Computed values

willemite-II Si<sub>3</sub>N<sub>4</sub> (I-43d, #220)
functional: SCAN
remark: doubtful: it includes the strain energy of another functional's geometry
structural energy difference relative to the P63/m form: 98.81 meV atom⁻¹

γ-Ge<sub>3</sub>N<sub>4</sub>
functional: LDA
structural energy difference relative to the P63/m form: 12.47 meV atom⁻¹